{"compound": "aluminum nitride", "system": "K dopant on an Al site, spin-polarized, total moment 1 μB at charge state -1 and 0 μB at charge state -2", "method": "HSE06 + one-dimensional multiphonon theory", "remark": "the carrier changes its orbital on the way; from an extrapolated curve; other routes probably dominate; such values missed their lab check badly, and real capture can be far faster", "σ_p (direct multiphonon, 300 K, q = -2) [cm²]": 1.9e-18, "σ_p (direct multiphonon, 150 K, q = -2) [cm²]": 1.3e-18, "σ_p (direct multiphonon, 450 K, q = -2) [cm²]": 4.8e-18, "nonradiative hole capture coefficient at 300 K, direct multiphonon emission, for a centre initially in charge state -2 [cm³/s]": 1.8e-11, "E_a(σ_p) near 300 K, q = -2 before capture [eV]": 0.04}
{"compound": "magnesium oxide", "system": "N dopant on an O site, spin-polarized, total moment 1 μB at charge state 0 and 0 μB at charge state -1", "method": "r²SCAN + one-dimensional multiphonon theory with HSE06 coupling", "remark": "the carrier changes its orbital on the way; from an extrapolated curve; other routes probably dominate; such values missed their lab check badly, and real capture can be far faster", "σ_p (direct multiphonon, 300 K, q = -1) [cm²]": 1.4e-14}
{"compound": "theta-alumina", "system": "Mg dopant on an Al site, Al site, CN = 6 (O), d_avg = 1.93 Å, M = 2 μB (q = +1), 1 μB (q = 0)", "method": "DD-r²SCAN + one-dimensional multiphonon theory with HSE06 coupling", "remark": "from an extrapolated curve; near or past the s-wave limit, so it only shows fast capture; such values missed their lab check badly, and real capture can be far faster", "σ_p (direct multiphonon, 300 K, q = 0) [cm²]": 5.9e-14}
{"compound": "4H-silicon carbide", "space_group": "P6₃mc", "system": "F-Si pair (Fᵢ–Si_{C}), cubic-like C lattice site (k), N↑ − N↓ = 1 at charge +2 and 0 at charge +1 (moments in μB), local-minimum but not lowest-energy structure at charge +1", "method": "HSE06 + one-dimensional multiphonon theory", "remark": "one charge is never the lowest (negative U); the carrier changes its orbital on the way; from an extrapolated curve; such values missed their lab check badly, and real capture can be far faster", "σ_p (direct multiphonon, 300 K, q = +1) [cm²]": 3.2e-18, "σ_p (direct multiphonon, 150 K, q = +1) [cm²]": 4.4e-19, "σ_p (direct multiphonon, 450 K, q = +1) [cm²]": 8.2e-18, "nonradiative hole capture coefficient at 300 K, direct multiphonon emission, for a centre initially in charge state +1 [cm³/s]": 2.9e-11, "E_a(σ_p) near 300 K, q = +1 before capture [eV]": 0.07}
{"compound": "beta-Ga2O3", "space_group": "C2/m", "system": "C on O's site next to a vacancy of O, on the O site with 4 Ga neighbours at a mean 2.01 Å and the O site with 3 Ga neighbours at a mean 1.87 Å, net spin 1 μB at charge -1 and 0 μB at charge -2, in a metastable form at charge -1", "method": "r²SCAN + one-dimensional multiphonon theory with HSE06 coupling", "remark": "one charge is never the lowest (negative U); the carrier changes its orbital on the way; the host also self-traps holes; from an extrapolated curve; other routes probably dominate; such values missed their lab check badly, and real capture can be far faster", "σ_p (direct multiphonon, 300 K, q = -2) [cm²]": 5.6e-18}
{"compound": "monoclinic HfO2", "space_group": "P21/c", "system": "Al on Hf's site next to Al on Hf's site, net spin 1 μB at charge -1 and 0 μB at charge -2, in a metastable form at charge -1", "method": "r²SCAN + one-dimensional multiphonon theory with HSE06 coupling", "remark": "one charge is never the lowest (negative U); the host also self-traps holes; from an extrapolated curve; other routes probably dominate; such values missed their lab check badly, and real capture can be far faster", "σ_p (direct multiphonon, 300 K, q = -2) [cm²]": 2.7e-16}
{"compound": "rutile TiO2", "space_group": "P42/mnm", "system": "Hg on Ti's site, net spin 0 μB at charge 0 and 1 μB at charge -1, in a metastable form at charge 0", "method": "HISS + one-dimensional multiphonon theory with HSE06 coupling", "remark": "one charge is never the lowest (negative U); depends on the cell's size; the host also self-traps holes; other routes probably dominate; such values missed their lab check badly, and real capture can be far faster", "σ_p (direct multiphonon, 300 K, q = -1) [cm²]": 2e-18}